First-principles data

| compound | symmetry | functional | theoretical band gap [eV] |
|---|---|---|---|
| GdPt2Si2 | P4/nmm | DFT (r2SCAN) | 0.00 |